First-principles data

formula & case & functional & remark & initial-state In 1s binding-energy shift (relative to its element's mean in the defect-free film) [eV] & initial-state In 1s binding-energy shift (relative to the same atom without the defect) [eV] \\
\hline
low-density a-InGaZnO$_{4}$ (ρ = 5.53 g/cm³) & In atom (bonded to 5 O; 3.92 Å from the defect) at an O vacancy holding one H (charge +1; as H on metal; the missing O was bonded to 3 In and 1 Zn; nearest metals In at 1.8 Å, In at 2.5 Å, In at 2.8 Å, In at 2.9 Å and Zn at 3.0 Å) & r2SCAN & not checked against measurements; a learned potential made the glass; without the cell's charged background, about 0.2 eV higher per unit of positive charge; with the core hole its sign may differ & 0.01 & -0.12 \\